DFT results

According to optB88-vdW//rev-vdW-DF2, the dissociation of adsorbed CHF$_2$ into adsorbed CF$_2$ and H on Rh(111) (remark: the same calculation in rev-vdW-DF2 missed its lab check) has an activation barrier from the adsorbed reactant of 0.46 eV.

According to PBEsol ΔSCF on r²SCAN geometries, an O atom (bonded to 3 Al at 1.73 to 1.95 Å; 3.4 Å into the amorphous Al2O3 from the electrode's outer plane) in a stack of a-Al$_2$O$_3$ between two Mo(110) contacts (6.2 extra O/nm²) (remark: atoms' shifts narrowly missed their lab check; one small model of the interface; the stack has a lower, rebuilt form; the shift's zero is unsure by a few tenths of an eV) has a core-level O 1s binding-energy shift (relative to the mean line 3 to 5.5 Å from the metal in the amorphous Al2O3) of -0.44 eV, an initial-state part of the O 1s shift (relative to the mean line 3 to 5.5 Å from the metal in the amorphous Al2O3) of -0.55 eV and a final-state (screening) part of the O 1s shift (relative to the mean line 3 to 5.5 Å from the metal in the amorphous Al2O3) of 0.11 eV.

At the r²SCAN with half a core hole level, an O atom (neighbours Ga at 1.90 Å (which has 4 O), In at 2.13 Å (5 O), In at 2.14 Å (5 O); 2.67 Å from the defect) at an O vacancy (charge 0; the missing O was bonded to 1 In, 1 Ga and 1 Zn; nearest metals In at 1.8 Å, Zn at 1.9 Å, Ga at 2.3 Å, In at 2.9 Å and In at 3.5 Å) in amorphous InGaZnO4 (1 eV broadening, energy scale calibrated to ZnO's measured peak) (remark: such values missed their lab check; a learned potential made the glass) shows an onset of the O K-edge absorption (where the cross-section reaches 0.25 Mb) of 531.40 eV, a centroid of the O K-edge absorption (over 528 to 548 eV) of 538.59 eV, a peak energy of the O K-edge absorption (1st of 4 peaks) of 532.9 eV, a peak energy of the O K-edge absorption (2nd of 4 peaks) of 536.3 eV, a peak energy of the O K-edge absorption (3rd of 4 peaks) of 542.8 eV and a peak energy of the O K-edge absorption (4th of 4 peaks) of 547.1 eV.

According to scalar-relativistic r²SCAN, the isolated neutral K–Ga diatomic system (best candidate found for the electronic ground state) has a highest occupied orbital energy (1.1 Å apart) of -3.33 eV, a highest occupied orbital energy (1.2 Å apart) of -3.30 eV, a highest occupied orbital energy (1.3 Å apart) of -3.26 eV, a highest occupied orbital energy (1.4 Å apart) of -3.21 eV, a highest occupied orbital energy (1.5 Å apart) of -3.15 eV and a highest occupied orbital energy (1.6 Å apart) of -3.09 eV.

According to rev-vdW-DF2, the CH$_2$C(C)CH adsorbate on Ru(0001) has a net Bader charge on the adsorbate of -0.85 e, a work function change on adsorption (one adsorbate per 1.02 nm²) of -0.41 eV and a highest harmonic wavenumber of the adsorbate of 3113 cm-1.

At the DD-PBE0 on r²SCAN+rVV10 geometries level, anatase TiO$_2$:Ga,Ta (4 Ga and 4 Ta at Ti sites, 8-formula-unit cell) (lowest-energy configuration in the search, zero-stress geometry, symmetry P2/c) (remark: not checked against measurements) shows a calculated band gap of 5.7 eV.

At the PBEsol level, Bi on Cu's site at the 1/2⟨110⟩ edge dislocation in Cu (Fm$\bar{3}$m, No. 225) (1/2⟨110⟩(111) slip system, dislocation line along ⟨112⟩, one defect every 8.7 Å along the dislocation) shows a distance from Bi to its nearest atom (in the bulk) of 2.65 Å and a Löwdin charge of Bi (in the bulk) of -0.74 e.

At the RPBE//rev-vdW-DF2 level, NH-covered Si-terminated CoSi$_2$(111) (A = 1.12 nm²) (remark: not checked against measurements; the surface itself rearranges; lies above a mixture of thinner and denser layers in rev-vdW-DF2) shows a mean formation energy per adsorbate (5.4 per nm², against NH3(g) and H2(g)) of 0.45 eV, a mean formation energy per adsorbate (8.1 per nm², against NH3(g) and H2(g)) of 0.43 eV and a mean formation energy per adsorbate (14.3 per nm², against NH3(g) and H2(g)) of 0.67 eV.

According to ωB97M-V/SMD//B3LYP-D4 with 12 explicit outer waters, the [Cu(C$_5$HF$_6$O$_2$)(H$_2$O)$_2$] species in an aqueous medium (tetrahedral, singlet, ligand bound by 2 carbonyl O; ligand, in any protonation state: hexafluoroacetylacetonate) has a total intrinsic atomic orbital charge on the outer waters of 0.01 e.

According to RPBE//rev-vdW-DF2, Mo(N(CH3)2)4 adsorbed on Mo(110) precovered with 24.0 B per nm² (1.75 nm² cell) (remark: the same calculation in rev-vdW-DF2 missed its lab check on clean surfaces; the search may have missed a lower arrangement of the layer) has an adsorption energy (negative if bound) of -0.98 eV.

At the LAK with a full core hole on r²SCAN geometries level, an O atom (neighbours Ga at 1.92 Å (which has 5 O), Ga at 1.95 Å (5 O), In at 2.11 Å (5 O)) in amorphous indium-gallium oxide (3:1 In:Ga) (melt-quench model no. 1, without defects, 1 eV smearing, energy calibration from the experimental ZnO peak position) (remark: such values missed their lab check; a learned potential made the glass) shows an onset of the O K-edge absorption (where the cross-section reaches 0.25 Mb) of 531.64 eV, a centroid of the O K-edge absorption (over 528 to 548 eV) of 538.91 eV, a peak energy of the O K-edge absorption (1st of 3 peaks) of 533.5 eV, a peak energy of the O K-edge absorption (2nd of 3 peaks) of 537.9 eV and a peak energy of the O K-edge absorption (3rd of 3 peaks) of 540.2 eV.

According to r²SCAN ΔSCF, an O atom (bonded to 1 Hf at 2.03 Å and 3 Ti at 2.12 to 2.15 Å; 3.1 Å from the defect's centre; 1.2 Å outside the electrode's outer plane that the polarization points towards) at Al on Hf's site (3.1 Å into the orthorhombic Hf0.5Zr0.5O2 from the electrode's outer plane that the polarization points towards) in a stack of orthorhombic Hf0.5Zr0.5O2 between TiN(111) electrodes with 5.6 more O per nm² (remark: atoms' shifts narrowly missed their lab check; one small model of the interface; the oxide has a head-to-head domain wall; the oxide's binding energies are probably too high) has a core-level O 1s binding energy (from the Fermi level, calibrated to one measured line) of 531.43 eV.

At the HSE06 on r²SCAN geometries level, a Ga atom (bonded to 5 O; 3.78 Å from the defect) at an O vacancy (charge +2; the missing O was bonded to 2 In and 1 Ga; nearest metals Ga at 2.1 Å, In at 2.4 Å, In at 2.7 Å, Ga at 3.0 Å and Ga at 3.4 Å) in amorphous indium-gallium oxide (1:2 In:Ga) (remark: such values missed their lab check; a learned potential made the glass) shows a quadrupole coupling C_Q of ⁷¹Ga of 19.1 MHz.

At the DD-PBE0 on HSE06 geometries level, the point defect B$_\text{i}$ in monoclinic HfO$_2$ (P2$_1$/c, No. 14) (charge -2, spin 1/2, about C1 symmetry, nucleus: Hf with 7 O at 2.02 to 2.40 Å and 1 B at 2.66 Å, 2.66 Å from the atom with the most spin) (remark: hardly checked against measurements for such a metal; this charge is never the stable one; the orbital term is left out, and may be large; the isotropic part lacks core polarization) shows an isotropic ¹⁷⁷Hf hyperfine coupling a of 30.4 MHz and an axial ¹⁷⁷Hf hyperfine coupling b (A∥ = a + 2b) of 2.09 MHz.

At the scalar-relativistic r²SCAN level, the isolated neutral Se–Cs diatomic system (lowest-lying state found, classical elastic scattering, repulsive part of the interaction, vs. relative kinetic energy) (remark: not checked against measurements) shows a momentum-transfer cross section (at 100 eV) of 5.45 Å², a momentum-transfer cross section (at 300 eV) of 3.32 Å², a momentum-transfer cross section (at 1000 eV) of 1.80 Å² and a momentum-transfer cross section (at 3000 eV) of 0.938 Å².

At the rev-vdW-DF2//r²SCAN+rVV10 level, amorphous SiO$_2$ bearing 4.1 OH per nm², with adsorbed NbCl$_5$ (molecular adsorption, coverage 0.69 nm⁻²) (remark: the same calculation in r2SCAN+rVV10 missed its lab check; one small patch, and a learned potential made the glass; the surface is metastable, as it has a lower form) shows an adsorption energy (negative if bound) of -0.94 eV.